DFT results

GaPt₂Ti₂Sb in I4̄2d, #122, (110) face, 8.6 Å slab by TASK => ionization potential 3.83 eV
Sr₂SbBr in R3̄m, #166, (112̄0) face, 11.9 Å slab by BEEF-vdW => ionization potential 3.88 eV
silicon monotelluride in Cmc2₁, #36, 2D sheet, 2 monolayers by rev-vdW-DF2 => ionization potential 4.47 eV
Hg₃S₂Se in Cc, #9, (010) face, 12.7 Å slab by vdW-DF2 => ionization potential 5.47 eV
AlGaSrS₄ in P4/nbm, #125, (100) face, 11.0 Å slab by DFT-PBEsol => ionization potential 6.39 eV
Sr₂Ba₂P₂O in I4/mmm, #139, (100) face, 4.8 Å slab by sX-LDA => ionization potential 2.52 eV
MgZnO2 in I41/amd, (001) surface, 4.3 Å film by DFT-r2SCAN => ionization potential 4.66 eV
digallium pentatelluride, 2D sheet by HISS => ionization potential 5.48 eV
SiSbTe₃ in R3̄, #148, 2D sheet, 2 monolayers by r2SCAN+D3(BJ) => ionization potential 4.92 eV
In₅N₃P₂ in R3m, #160, (112̄0) face, 3.7 Å slab by DFT-r2SCAN => ionization potential 5.48 eV
W₃Ta₂S₈Se₂ in Cm, #8, 2D sheet, 1-layer-thick film by rVV10 => ionization potential 5.79 eV
AsSeCl in C2/m, sheet, 1 layer by DFT (LDA) => ionization potential 6.22 eV